HfZr3 [P63/mmc], Na substituting for Zr, 8.33% Na by DFT (PBEsol) → lattice constant a 6.387 Å, lattice constant c 5.055 Å, mean distance from the doped site to its 12 nearest neighbours 3.171 Å, change in volume per atom 0.274 %
Al6 Ni1 Pt3 [P3m1] by DFT (PBEsol) → lattice constant a 4.156 Å, lattice constant c 10.24 Å
Pd1 Si2 Ti1 [P21/m] by DFT (PBEsol) → lattice constant a 4.879 Å, lattice constant b 3.518 Å, lattice constant c 6.881 Å, density 5.929 g/cm³, mean distance to the nearest neighbour 2.423 Å, β of the conventional cell 93.49 °
C3 Hf1 Ta2 [Immm] by r2SCAN meta-GGA → lattice constant a 3.196 Å, lattice constant b 4.511 Å, lattice constant c 9.579 Å
C3 Ti2 V1 [Immm] by DFT (PBEsol) → lattice constant a 2.990 Å, lattice constant b 4.232 Å, lattice constant c 8.987 Å, density 5.337 g/cm³, mean distance to the nearest neighbour 2.104 Å, shortest distance between two atoms 2.091 Å
Ga1 In1 O3 [R32], zinc dopant on an indium site (Zn_In), on 1 of 8 sublattice sites by DFT (PBE) → lattice constant a 5.323 Å, lattice constant c 14.09 Å, mean distance from the doped site to its 6 nearest neighbours 2.177 Å, change in volume per atom -1.043 %
ordered Cd0.375Zn0.625S [P3m1] by DFT (PBEsol) → lattice constant a 3.896 Å, lattice constant c 25.83 Å
Pd3 Ru1 [P63/mmc] by DFT (PBEsol) → lattice constant a 5.438 Å, lattice constant c 4.494 Å
Li2 Mg1 Mn3 O8 [R-3m] by DFT (PBEsol) → lattice constant a 5.705 Å, lattice constant c 14.51 Å
ordered W0.5Mo0.5S2 [Pmmn] by PBE+D3(BJ) → lattice constant a 3.151 Å, lattice constant b 12.09 Å, lattice constant c 5.459 Å, density 6.513 g/cm³, mean distance to the nearest neighbour 2.402 Å, mean spacing of the layers 6.047 Å
C2 Pb1 Si1 [R3m], antimony dopant on a lead site (Sb_Pb), (0001) biaxial strain ε∥ = -1% (ordered-cell indexing), 1 of 7 sublattice sites by DFT (PBE) → lattice constant a 3.384 Å, lattice constant c 17.09 Å, mean distance from the doped site to its 4 nearest neighbours 2.129 Å, change in volume per atom 0.133 %
Ca1 Hf2 O5 [Cmcm] by DFT-LDA → lattice constant a 3.909 Å, lattice constant b 10.57 Å, lattice constant c 10.77 Å
Ga1 O3 Sc1 [R3c], titanium dopant on a scandium site (Ti_Sc), on 1 of 8 sublattice sites by DFT (PBEsol) → lattice constant a 5.164 Å, lattice constant c 13.75 Å, mean distance from the doped site to its 6 nearest neighbours 2.053 Å, change in volume per atom -0.271 %
Mn1 Ni1 P1 [P-62m] by DFT (PBE) → lattice constant a 5.858 Å, lattice constant c 3.457 Å
Be3 O4 Zn1 [I-42m], boron dopant on a beryllium site (B_Be) (site 1 of 2), doped at 1 in 15, biaxially strained by +0.5% in the (001) plane by DFT (PBEsol) → lattice constant a 4.046 Å, lattice constant c 7.803 Å, mean distance from the doped site to its 4 nearest neighbours 1.509 Å, change in volume per atom -0.071 %
Fe2 N3 V1 [P3m1], niobium dopant on a vanadium site (Nb_V), on 1 of 4 sublattice sites by DFT (PBEsol) (remark: doubtful) → lattice constant a 2.999 Å, lattice constant c 7.490 Å, mean distance from the doped site to its 4 nearest neighbours 2.014 Å, change in volume per atom 1.614 %